At the HSE06 with spin–orbit coupling level, free carriers (electrons) in Bi3 O7 Ta1 (C222_1) shows a Seebeck coefficient at 600 K and a carrier concentration of 1e+18 cm⁻³ of -716 μV K⁻¹, a Seebeck coefficient at 600 K and a carrier concentration of 1e+19 cm⁻³ of -518 μV K⁻¹, a Seebeck coefficient at 600 K and a carrier concentration of 1e+20 cm⁻³ of -321 μV K⁻¹ and a Seebeck coefficient at 600 K and a carrier concentration of 1e+21 cm⁻³ of -128 μV K⁻¹.